Within r2SCAN, an In atom (bonded to 6 O; 2.69 Å from the defect) at interstitial H (charge -1; as a hydroxyl; nearest metals Ga at 2.4 Å, Ga at 2.7 Å, In at 2.7 Å, Ga at 2.8 Å and In at 3.2 Å) in indium gallium oxide (amorphous, 1 In per 5 Ga) (remark: not checked against measurements; a learned potential made the glass; it may ionize in a larger cell; metals trap two of the electrons, and in HSE06 such forms are almost never as stable as charge +1; without the cell's charged background, about 0.2 eV higher per unit of positive charge; with the core hole its sign may differ) is found to have a ΔE$_B$(In 1s, initial state) with respect to the pristine-film In average of -0.18 eV and an In 1s binding energy shift in the initial-state approximation, relative to the same atom without the defect of 0.11 eV.

An ordered monolayer of the thiol C6H6S (R-SH → RS* + ½ H2, R = phenyl) on (111) face of bare iridium (4.49 molecules per nm², 2 per cell) was studied in BEEF-vdW on rev-vdW-DF2 geometries (remark: not checked against measurements; a thicker slab probably binds a little more strongly), where its reaction energy per molecule relative to the uncoated surface and gas-phase molecules (negative = favorable) equals -1.18 eV.

Within rev-vdW-DF2, CH3CH(CH3)OH adsorbed on Mo(110) precovered with 2.3 (EtCp) per nm² (1.75 nm² cell) is found to have a net Bader charge of the adsorbate of -0.04 e, an adsorption-induced work function shift Δφ of -0.18 eV and an ω$_{max}$ of the adsorbate (harmonic) of 3554 cm^-1.

Within r2SCAN ΔSCF on r2SCAN+rVV10 geometries, a Ru atom (in O4Ru; bonded to 4 O) of reacted RuO4 (turned into CH3O4Ru (with CH3 from the slab, on Si)) on CH$_3$-capped (101) facet of SiO$_2$ in the α-cristobalite phase with 4.9 Si–CH$_3$ bonds per nm² (coverage 0.61 per nm²) (remark: not checked against measurements; other products may be lower; less sure, as electrons probably drifted into a level that the hole pulls down; less sure for a transition metal in a compound) is found to have a Ru 3d5/2 core-level shift with respect to Ru bound to 4 O atoms in gaseous RuO$_4$ of -4.49 eV and a core-hole screening part of the Ru 3d5/2 CLS relative to Ru coordinated to 4 O in an isolated RuO$_4$ molecule of -1.45 eV.

Within PBEsol on r2SCAN geometries, Ni_i in amorphous AlN (charge +3, Fermi level at mid-gap, mean over cells' lowest sites) (remark: not checked against measurements; a learned potential made the glass; charge or spin leaves the guest in some cells) is found to have a dissolution energy relative to bulk Ni of 3.87 eV and a solution energy relative to a free Ni atom of -1.59 eV.

A vacancy on the Ti sublattice in rutile (titania) (net spin 1 μB at charge -3 and 0 μB at charge -4) was studied in HSE06 (remark: one charge is never the lowest (negative U); an unsure charge correction; depends on the cell's size; such values missed their lab check), where its ħω_eff, charge state q = -3, along the -3/-4 configuration coordinate equals 31 meV, its reorganization energy in charge state -4, from the optimized geometry of charge state -3 equals 1.60 eV, its Huang–Rhys factor in charge state -4, starting from the geometry of charge state -3 equals 40, its ħω_eff, charge state q = -4, along the -3/-4 configuration coordinate equals 36 meV and its PL band width W(0 K) for electron capture by the -3 state equals 0.60 eV.

As on Al's site in alpha-Al2O3 in R-3c (net spin 1 μB at charge +1 and 0 μB at charge 0) was studied in DD-r2SCAN (remark: one charge is never the lowest (negative U)), where its generalised configuration coordinate offset ΔQ between the +1 and 0 charge states equals 1.49 amu^½ Å and its max. atomic displacement, +1/0 equals 0.14 Å.

atomic H on the (110) facet of RhAl terminated by both Al and Rh, precovered with 3.0 PF$_3$ per square nanometre (1.01 nm² cell) was studied in RPBE//rev-vdW-DF2 (remark: the same calculation in rev-vdW-DF2 missed its lab check on clean surfaces), where its formation energy relative to H$_2$(g) equals -0.34 eV and its weakening of adsorption relative to the clean surface (positive if weaker) equals 0.03 eV.

Within HSE06 on r2SCAN geometries, an In atom (neighbours O at 2.15, 2.18, 2.20, 2.23 and 2.27 Å; H at 1.96 Å; nearest metal Zn at 3.01 Å; 1.96 Å from the defect) at an O vacancy holding one H (charge +1; as H on metal; the missing O was bonded to 3 In; nearest metals In at 2.1 Å, In at 2.3 Å, In at 2.5 Å, Zn at 3.4 Å and In at 3.5 Å) in amorphous mixed oxide of indium, gallium and zinc in the atomic proportions 5:1:6 (remark: such values missed their lab check, which had only other elements; a learned potential made the glass) is found to have a ¹¹⁵In quadrupole coupling C_Q (eQV_zz/h) of 144 MHz and a quadrupolar asymmetry of 0.14.

Within PBEsol at r2SCAN's lattice, the As–C complex (As$_\text{C}$–C$_\text{i}$) in C (carbon) in No. 227 (charge +2, C1 but nearly Cs symmetry) is found to have a carbon–carbon bond distance (shortest in the defect centre) of 1.308 Å.

Within r2SCAN, interstitial F in Ti$_2$AlC in No. 194 (under 1 bar each of HF and H2, if no compound forms) (remark: not checked against measurements; beyond the dilute limit, so only a formal value) is found to have a log₁₀ solubility of F (F/host atomic ratio) at 100 °C of 1.4 and a log₁₀ solubility of F (F/host atomic ratio) at 400 °C of -1.3.

Within PBEsol, the band of the antisymmetric C-H stretch of CH3 bonded to N (the 3rd highest in wavenumber of 3 such; 2 modes per cell) at the reacting site after the step SiMe2(NMe2)2 → SiMe2(NMe2)* + NMe2* on clean ($\bar{1}$11) facet of m-HfO$_2$ (1.3 nm² cell) (remark: such values missed their lab check in r2SCAN+rVV10; the product may have lower forms) is found to have an intensity-weighted mean harmonic frequency of 2861 cm^-1.

Within r2SCAN + T-matrix, S on O's site in MgO in Fm-3m (neutral) (remark: not checked against measurements) is found to have a lowest resonance frequency in phonon scattering from the phase shifts, including broad resonances of 7.0 THz.

Within HSE06, N_O-H complex near the a-SiO$_2$/a-InGaZnO$_4$ interface (3.0 Å into the amorphous InGaZnO4 from interface 1) (remark: one site in one model; one charge is only metastable; the glass itself may hold the carrier; the passivant doesn't stay bonded at the defect; includes a wider rearrangement of the stack; an unsure charge correction; its depth differs with its charge; this method missed its lab check) is found to have a thermodynamic transition level ε(+5/+4) relative to the valence band maximum of amorphous InGaZnO$_4$ of 3.05 eV and a thermodynamic transition level ε(+4/+3) relative to the valence band maximum of amorphous InGaZnO$_4$ of 3.03 eV.

A C atom (in C5H5Mg; bonded to H, 2 C and Mg; one of 5 alike) of the adsorbed product of the step O-H* + MgCp2 → O-Mg(C5H5)* + CpH on hydroxylated wurtzite ZnO(10$\bar{1}$0) slab with surface densities of 3.0 terminal OH, 3.0 bridging OH and 3.0 H$_2$O per nm² (coverage 0.75 per nm²) was studied in r2SCAN on r2SCAN+rVV10 geometries (remark: the product may have lower forms), where its ground-state QTAIM charge of C equals -0.24 e, its C Bader charge (core-hole state, incl. hole charge) equals -1.30 e, its increase in the adsorbate's Bader electron population with the core hole (an overestimate of the charge transfer) equals 0.11 and its max–min spread in initial-state C 1s chemical shifts among like atoms equals 0.10 eV.

a single Ir adatom on a MoSe$_2$ monolayer was studied in PBEsol (remark: the same calculation in r2SCAN+rVV10 missed its lab check on barriers), where its activation energy for adatom hopping along the easiest direction equals 1.254 eV.

BCl$_3$/Au(111), clean surface (coverage 0.86 per nm², intact) was studied in r2SCAN+rVV10 (remark: the real surface's reconstruction is left out), where its shortest nonbonded distance from Cl of the adsorbed species to Au of the substrate surface equals 3.34 Å and its largest change in B-Cl bond length on adsorption equals 0.003 Å.

Within PBEsol, YPt$_2$Si$_2$ in No. 139 (remark: the lattice has imaginary phonons at 295 K in one or more functionals) is found to have a length of lattice vector a of 4.1208 Å and a cell length c of 9.8831 Å.

Within CCSD(T)//ωB97X-D3(BJ), the gas-phase dissociative ionization e⁻ + Ti(NMe2)(OH)3 → Ti(NMe2)(OH)2⁺ + OH + 2 e⁻ (remark: not checked against measurements) is found to have a 0 K thermochemical threshold energy of 11.16 eV.

Within r2SCAN+rVV10, the band of the Si-N stretch of NH bonded to C and Si (mixed with the rock of SiH2 bonded to N and O; one mode per cell) at the reacting site before the step O-SiH2(NHtBu)* + H2O → O-SiH2(OH)* + tBuNH2 (earlier: SiH2(NHtBu)2 binds at O-H and loses NHtBu as tBuNH2) on InGaZnO$_4$ (amorphous, surface OH: 6.9 nm⁻²) (1.2 nm² cell) (remark: not checked against measurements; one small patch, and a learned potential made the glass) is found to have an infrared intensity I$_⊥$ (per cell, field perpendicular to the surface plane) of 3.8 km/mol.

Within r2SCAN+rVV10, AlEt3 adsorbed on GaN(0001), with OH on three in four of the top Ga atoms and H2O on the rest (coverage 0.95 per nm², intact) (remark: the slab has an unscreened polarization field; the surface is metastable, as it has a lower form; at best metastable, as a reacted form is lower in r2SCAN+rVV10) is found to have a net Bader charge of the adsorbate of 0.09 e and a vacuum energy level shift on adsorption of 0.68 eV.

Within LDA, antipolar orthorhombic (Pbca) Hf0.5Zr0.5O2 with Sr on 6.25% of the cation sites and W on 6.25% of the cation sites (stress-free, one quasi-random Hf14Zr14Sr2W2O64 cell) (remark: not checked against measurements) is found to have a relative energy (polar Pca2_1 phase = 0) of -14.9 meV per formula unit.

Within r2SCAN ΔSCF on r2SCAN+rVV10 geometries, an In atom (in C2H6InO3; bonded to 2 C, and to 2 O of the surface) of the adsorbed product of the step O-InMe2* + O3 → O-InMe(CH2-OOOH)* (earlier: InMe3 binds at O-H and loses Me as CH4) on bixbyite-phase In$_2$O$_3$(111) after hydroxylation, with 3.4 OH/nm² in bridging positions (coverage 0.56 per nm²) (remark: its lab check passed, but had no case like this; its calibration, in a metal, may not carry over; the product may have lower forms) is found to have a binding energy E$_b$ of the indium 3d5/2 level with respect to the vacuum level of the surface without adsorbates (calibrated to one measured line) of 449.23 eV.

Within LC-ωPBE-D3(BJ)/SMD//B3LYP-D4, the aqueous oxidation of the Si-Si bond of SiH2(SiH3)-SiH3 (a cluster model of silicon) by H2O2 with HCl (3 further explicit waters, etchant at 1 mol/L, its parts already together, one-step oxidation) (remark: this method missed its lab check; the change with temperature is unreliable) is found to have a base-10 logarithm of the per-bond Eyring rate in s⁻¹ at 80 °C and a pre-associated etchant concentration of 1 mol L⁻¹ of -10.8.

An O atom (bonded to 3 In at 2.12 to 2.18 Å) in indium zinc oxide (amorphous, 2 In per 1 Zn) (defect-free, quenched sample 5) was studied in LAK on r2SCAN geometries (remark: such values missed their lab check; a learned potential made the glass), where its ¹⁷O C_Q equals 2.76 MHz.

Ca on Al's site next to interstitial H in wurtzite AlN in P63mc (charge +1, spin 1/2, about C1 symmetry, nucleus: H with 1 N at 1.03 Å, part of the defect, 4.69 Å from the atom with the most spin) was studied in HSE06, where its ¹H isotropic hyperfine coupling constant equals 0.68 MHz, its ¹H anisotropic hyperfine constant b (A∥ = a + 2b) equals 0.92 MHz and its site spin magnetisation (Voronoi-cell integration) equals 0.000 electrons.

Within r2SCAN+rVV10 on r2SCAN geometries, an extra Ni atom in silicon-rich hydrogenated amorphous silicon nitride (SiN:H) with 13% H (charge -1, Fermi level at mid-gap, mean over cells' lowest sites) (remark: not checked against measurements; the glass is a bond-switching model; charge or spin leaves the guest in some cells) is found to have a dissolution energy relative to bulk Ni of 1.33 eV and a solution energy relative to a free Ni atom of -3.52 eV.

An O atom (bonded to Ru; one of 2 alike) of intact adsorbed RuO4 on Si$_{0.5}$Ge$_{0.5}$(100)-(2×1):Cl with one Cl per dimer atom (coverage 0.82 per nm²) was studied in r2SCAN on r2SCAN+rVV10 geometries (remark: one random arrangement of the alloy; at best metastable, as a reacted form is lower; a bond of the surface opens; less sure, as electrons probably drifted into a level that the hole pulls down), where its O Bader charge (core-hole state, incl. hole charge) equals -0.43 e and its increase in the adsorbate's Bader electron population with the core hole (an overestimate of the charge transfer) equals 0.68.

Within r2SCAN+rVV10 on r2SCAN geometries, one impact of a neutral 5 eV F atom on p(2×2) asymmetric-dimer model of clean Si(100) (incident along the normal, aimed at a point 0.1 Å from the highest Si atom, on a line that passes 0.10 Å from Si at the top and 1.82 Å from Si 1.4 Å below the top, slab at 0 K) (remark: not checked against measurements; one trajectory, not a mean) is found to have a lasting ΔE: relaxed slab with F and whatever it lost, at rest, minus pristine slab and free F of -4.59 eV.

an M-phase (P21/c) ZrO$_2$ ($\bar{1}$11) film with 6 layers of metal ions and vacuum on both sides (bare, doped with 1 Al for Zr and 1 interstitial H per 44 Å² cell, dopants in the second cation layer) was studied in r2SCAN+rVV10 (remark: not checked against measurements), where its mean Δ bond vector, doped vs undoped, in cation layer 1 from the dopant-side face equals 0.13 Å, its mean Δ bond vector, doped vs undoped, in cation layer 2 from the dopant-side face equals 0.24 Å, its mean Δ bond vector, doped vs undoped, in cation layer 3 from the dopant-side face equals 0.07 Å, its mean Δ bond vector, doped vs undoped, in cation layer 4 from the dopant-side face equals 0.04 Å, its mean Δ bond vector, doped vs undoped, in cation layer 5 from the dopant-side face equals 0.02 Å and its mean Δ bond vector, doped vs undoped, in cation layer 6 from the dopant-side face equals 0.01 Å.

Within G0W0@ωB97X-D3(BJ)//ωB97X-D3(BJ), gaseous TaMeCl4 (name: tetrachloro(methyl)tantalum) (remark: not checked against measurements) is found to have an IE of occupied level 13, numbered from the top with degenerate levels merged of 22.6 eV, an IE of occupied level 14, numbered from the top with degenerate levels merged of 24.7 eV, an IE of occupied level 15, numbered from the top with degenerate levels merged of 25.0 eV and an IE of occupied level 16, numbered from the top with degenerate levels merged of 25.5 eV.

BP in F-43m (in tension along [111], other stresses relaxed) was studied in r2SCAN, where its min. phonon freq. (15% tensile strain, small-supercell q-points, excl. Γ acoustic modes, imaginary if < 0) equals 5.83 THz.